Crystal, Symmetry, Functional, Directionally averaged hole effective mass (harmonic mean) [m0]
ordered W0.4Mo0.6S0.8Se1.2, Cm, HSE06+D3(BJ), 0.751